Calculated properties

Ru(CO)4 adspecies on the Al termination of RuAl(100)
functional: detailed balance with unit sticking on rev-vdW-DF2
remark: this method missed its lab check on binding energies
log10 k_des(200 °C) in s⁻¹: -14.6
log10 k_des(300 °C) in s⁻¹: -9.0
log10 k_des(400 °C) in s⁻¹: -5.1

MoOBr4(ads) on Mo(321)
functional: detailed balance with unit sticking on optB88-vdW//rev-vdW-DF2
remark: the same calculation in rev-vdW-DF2 missed its lab check on binding energies; some starts fell apart, so it may be short-lived
log10 k_des(200 °C) in s⁻¹: -51.1
log10 k_des(300 °C) in s⁻¹: -39.2
log10 k_des(400 °C) in s⁻¹: -30.8

Ir(C2H4)2(acac) adsorbed on Ir(211), acac: acetylacetonate
functional: detailed balance with unit sticking on rev-vdW-DF2
remark: this method missed its lab check on binding energies
log10 k_des(200 °C) in s⁻¹: -14.2
log10 k_des(300 °C) in s⁻¹: -8.2
log10 k_des(400 °C) in s⁻¹: -4.0

MoI3* on Si-terminated t-MoSi2(112)
functional: detailed balance with unit sticking on rev-vdW-DF2
remark: this method missed its lab check on binding energies
log10 k_des(200 °C) in s⁻¹: -39.8
log10 k_des(300 °C) in s⁻¹: -29.6
log10 k_des(400 °C) in s⁻¹: -22.5

Rh(211) with adsorbed SiH3OC(CH3)(CHC(CH3)(O))
functional: detailed balance with unit sticking on rev-vdW-DF2
remark: this method missed its lab check on binding energies; a lower, chelated state may have been missed
log10 k_des(200 °C) in s⁻¹: -6.4
log10 k_des(300 °C) in s⁻¹: -2.1
log10 k_des(400 °C) in s⁻¹: 1.0

Ru(C2H5)Cp(CO)2 adsorbed on Ru(0001)
functional: detailed balance with unit sticking on r2SCAN+rVV10//rev-vdW-DF2
remark: the same calculation in rev-vdW-DF2 missed its lab check on binding energies
log10 k_des(200 °C) in s⁻¹: -15.6
log10 k_des(300 °C) in s⁻¹: -9.5
log10 k_des(400 °C) in s⁻¹: -5.2

CH4 on the silicon-terminated (021) surface of C49-phase TiSi2 (lattice parameters a < c < b)
functional: detailed balance with unit sticking on r2SCAN+rVV10//rev-vdW-DF2
remark: the same calculation in rev-vdW-DF2 missed its lab check on binding energies
log10 k_des(200 °C) in s⁻¹: 11.6
log10 k_des(300 °C) in s⁻¹: 11.6
log10 k_des(400 °C) in s⁻¹: 11.6

CH3I adsorbed on an aluminum-terminated γ-TiAl(110) slab
functional: detailed balance with unit sticking on r2SCAN+rVV10//rev-vdW-DF2
remark: the same calculation in rev-vdW-DF2 missed its lab check on binding energies; the slab's lower magnetic state isn't used
log10 k_des(200 °C) in s⁻¹: 10.7
log10 k_des(300 °C) in s⁻¹: 11.3
log10 k_des(400 °C) in s⁻¹: 11.7

CH3CN/NiAl(110) with mixed Al/Ni termination
functional: detailed balance with unit sticking on r2SCAN+rVV10//rev-vdW-DF2
remark: the same calculation in rev-vdW-DF2 missed its lab check on binding energies
log10 k_des(200 °C) in s⁻¹: 2.6
log10 k_des(300 °C) in s⁻¹: 5.0
log10 k_des(400 °C) in s⁻¹: 6.7

SiCl3OC(CH3)(CHC(CH3)(O))/CoSi2(111) (Si-terminated)
functional: detailed balance with unit sticking on rev-vdW-DF2
remark: this method missed its lab check on binding energies; a lower, chelated state may have been missed
log10 k_des(200 °C) in s⁻¹: 6.8
log10 k_des(300 °C) in s⁻¹: 9.1
log10 k_des(400 °C) in s⁻¹: 10.6

Al(C2H5)F2 adspecies on the Al termination of Al3Ta(110)
functional: detailed balance with unit sticking on optB88-vdW//rev-vdW-DF2
remark: the same calculation in rev-vdW-DF2 missed its lab check on binding energies
log10 k_des(200 °C) in s⁻¹: -4.6
log10 k_des(300 °C) in s⁻¹: -0.7
log10 k_des(400 °C) in s⁻¹: 2.1

c-CH2CH2CH2CHCH/Cu(111)
functional: detailed balance with unit sticking on r2SCAN+rVV10//rev-vdW-DF2
remark: the same calculation in rev-vdW-DF2 missed its lab check on binding energies
log10 k_des(200 °C) in s⁻¹: 8.1
log10 k_des(300 °C) in s⁻¹: 9.5
log10 k_des(400 °C) in s⁻¹: 10.5

AlBrI2 adspecies on the Al termination of Al3Ti(110)
functional: detailed balance with unit sticking on optB88-vdW//rev-vdW-DF2
remark: the same calculation in rev-vdW-DF2 missed its lab check on binding energies
log10 k_des(200 °C) in s⁻¹: -6.5
log10 k_des(300 °C) in s⁻¹: -2.3
log10 k_des(400 °C) in s⁻¹: 0.5

CH3CH(CH3)NC(CH3)NC(CH3)CH3 adsorbate on Ni-terminated δ-Ni2Si(100) (lattice axes b < a < c)
functional: detailed balance with unit sticking on optB88-vdW//rev-vdW-DF2
remark: the same calculation in rev-vdW-DF2 missed its lab check on binding energies
log10 k_des(200 °C) in s⁻¹: -5.7
log10 k_des(300 °C) in s⁻¹: -1.2
log10 k_des(400 °C) in s⁻¹: 1.9

SiCl3CH3* on Si-terminated t-WSi2(112)
functional: detailed balance with unit sticking on r2SCAN+rVV10//rev-vdW-DF2
remark: the same calculation in rev-vdW-DF2 missed its lab check on binding energies
log10 k_des(200 °C) in s⁻¹: 11.8
log10 k_des(300 °C) in s⁻¹: 12.5
log10 k_des(400 °C) in s⁻¹: 12.9

N2/HfN(100) with mixed Hf/N termination
functional: detailed balance with unit sticking on RPBE//rev-vdW-DF2
remark: the same calculation in rev-vdW-DF2 missed its lab check on binding energies; the program warned about an electronic state
log10 k_des(200 °C) in s⁻¹: 11.7
log10 k_des(300 °C) in s⁻¹: 12.2
log10 k_des(400 °C) in s⁻¹: 12.5

c-C(CH2)CHCHCHCH on Al3Sc(111) with mixed Al/Sc termination
functional: detailed balance with unit sticking on rev-vdW-DF2
remark: this method missed its lab check on binding energies
log10 k_des(200 °C) in s⁻¹: -7.9
log10 k_des(300 °C) in s⁻¹: -3.4
log10 k_des(400 °C) in s⁻¹: -0.3

SiH3Cl(ads) on W(110)
functional: detailed balance with unit sticking on RPBE//rev-vdW-DF2
remark: the same calculation in rev-vdW-DF2 missed its lab check on binding energies; some starts fell apart, so it may be short-lived
log10 k_des(200 °C) in s⁻¹: -5.4
log10 k_des(300 °C) in s⁻¹: -1.5
log10 k_des(400 °C) in s⁻¹: 1.1

CH4 adsorbed on Si-terminated Mo3Si(110)
functional: detailed balance with unit sticking on optB88-vdW//rev-vdW-DF2
remark: the same calculation in rev-vdW-DF2 missed its lab check on binding energies
log10 k_des(200 °C) in s⁻¹: 10.8
log10 k_des(300 °C) in s⁻¹: 10.9
log10 k_des(400 °C) in s⁻¹: 11.0

SiBr3CH3 adspecies on the Si termination of NbSi2(10-12)
functional: detailed balance with unit sticking on optB88-vdW//rev-vdW-DF2
remark: the same calculation in rev-vdW-DF2 missed its lab check on binding energies
log10 k_des(200 °C) in s⁻¹: 11.5
log10 k_des(300 °C) in s⁻¹: 12.4
log10 k_des(400 °C) in s⁻¹: 12.9

C2H2/CoAl(110) with mixed Al/Co termination
functional: detailed balance with unit sticking on RPBE//rev-vdW-DF2
remark: the same calculation in rev-vdW-DF2 missed its lab check on binding energies
log10 k_des(200 °C) in s⁻¹: -7.0
log10 k_des(300 °C) in s⁻¹: -2.8
log10 k_des(400 °C) in s⁻¹: 0.1

TaCl3 adspecies on the Si termination of TaSi2(10-12)
functional: detailed balance with unit sticking on r2SCAN+rVV10//rev-vdW-DF2
remark: the same calculation in rev-vdW-DF2 missed its lab check on binding energies; the surface itself rearranges
log10 k_des(200 °C) in s⁻¹: -29.0
log10 k_des(300 °C) in s⁻¹: -20.9
log10 k_des(400 °C) in s⁻¹: -15.2

CH3CCH adspecies on the Si termination of NiSi2(111)
functional: detailed balance with unit sticking on optB88-vdW//rev-vdW-DF2
remark: the same calculation in rev-vdW-DF2 missed its lab check on binding energies
log10 k_des(200 °C) in s⁻¹: -0.3
log10 k_des(300 °C) in s⁻¹: 2.8
log10 k_des(400 °C) in s⁻¹: 5.0

I atom adsorbed on the Al/Ir-terminated (110) surface of IrAl
functional: detailed balance with unit sticking on RPBE//rev-vdW-DF2
remark: the same calculation in rev-vdW-DF2 missed its lab check on binding energies
log10 k_des(200 °C) in s⁻¹: -10.4
log10 k_des(300 °C) in s⁻¹: -6.2
log10 k_des(400 °C) in s⁻¹: -3.2

NH3/TiN(100) with mixed N/Ti termination
functional: detailed balance with unit sticking on optB88-vdW//rev-vdW-DF2
remark: the same calculation in rev-vdW-DF2 missed its lab check on binding energies
log10 k_des(200 °C) in s⁻¹: 6.7
log10 k_des(300 °C) in s⁻¹: 8.1
log10 k_des(400 °C) in s⁻¹: 9.1

SiClI3 on Si-terminated TiSi(210) (b < c < a setting)
functional: detailed balance with unit sticking on RPBE//rev-vdW-DF2
remark: the same calculation in rev-vdW-DF2 missed its lab check on binding energies; an adsorbate has partly split; some starts fell apart, so it may be short-lived
log10 k_des(200 °C) in s⁻¹: 8.8
log10 k_des(300 °C) in s⁻¹: 10.1
log10 k_des(400 °C) in s⁻¹: 11.0

SiH3N(C(CH3)(NCH3))(CH3) adsorbed on Sc/Si-terminated ScSi(010) (axes c < a < b)
functional: detailed balance with unit sticking on RPBE//rev-vdW-DF2
remark: the same calculation in rev-vdW-DF2 missed its lab check on binding energies
log10 k_des(200 °C) in s⁻¹: 10.9
log10 k_des(300 °C) in s⁻¹: 12.5
log10 k_des(400 °C) in s⁻¹: 13.6

O2/Ti5Si3(0001) with mixed Si/Ti termination
functional: detailed balance with unit sticking on rev-vdW-DF2
remark: this method missed its lab check on binding energies; the program warned about an electronic state; some starts fell apart, so it may be short-lived
log10 k_des(200 °C) in s⁻¹: -8.7
log10 k_des(300 °C) in s⁻¹: -4.3
log10 k_des(400 °C) in s⁻¹: -1.3